Calculated properties

Mo3Au2 (space group I4/mmm) / MS-B86bl / DOS near E_F (about ±0.2 eV): 0.812 states/eV per atom
Bi2P2TaTi3 (space group P3m1, No. 156) / r²SCAN / crystal density: 8.818 g/cm³ / average nearest-neighbor distance: 2.564 angstrom / lattice parameter a: 3.691 angstrom / unit-cell parameter c: 12.84 angstrom / average Ta-site bond length (3 nearest neighbors): 2.466 angstrom
MgPt2Al (space group P4/mmm), +1% uniaxial strain along [001], other dimensions held / MS0 / DOS near E_F (about ±0.2 eV): 0.238 states/eV per atom / mean carrier speed at the Fermi energy: 8.718 10⁵ m/s / strain energy E_s: 1.148 meV atom⁻¹ / uniaxial stress σ (positive in tension): 2.353 GPa
GeO5Pb3 (space group P-43m, No. 215) / AM05 / minimum optical phonon frequency ω_min at the Γ point (imaginary modes negative): -128.7 cm-1
ScPb2VO6 (space group P4/mmm) / r²SCAN / formation energy from the elements: -2.29 eV atom⁻¹
Cr6Ga6Mn (space group Immm, No. 71) / LDA (remark: doubtful: it includes the strain energy of another functional's geometry) / formation energy from the elements: 0.10 eV atom⁻¹
FeO6TlZn3 (space group R3m, No. 160) / r²SCAN / max. atomic spin moment m_s: 4.117 Bohr magnetons
C3Si2 (space group C2/m, No. 12), uniaxially strained by -1% along [100] / GFN1-xTB (tight binding) / reciprocal of the direction-averaged inverse hole effective mass: 0.789 m0 / strain energy E_s: 1.021 meV atom⁻¹ / uniaxial stress σ (positive in tension): -3.234 GPa